Computed values

ThN(100)/BAsO4(100) Schottky contact by r2SCAN+rVV10 with HSE06 band edges (remark: this method failed a lab check: a barrier's change between two metals on one substrate) => Schottky barrier to the conduction band 1.30 eV, Schottky barrier to the valence band 5.45 eV
MgGeN2(010) on Si(110) by r2SCAN+rVV10 with HSE06 band edges => barrier height for holes going from MgGeN2 to Si -2.18 eV, barrier height for electrons going from Si to MgGeN2 0.872 eV